{"compound": "ZnGe₂VO₆", "space_group": "P2₁/c", "method": "r2SCAN+U", "average volume per atom [Å³ per atom]": 11.8}
{"compound": "AgBSe₂", "space_group": "P2₁", "method": "r2SCAN", "calculated band gap [eV]": 1.01}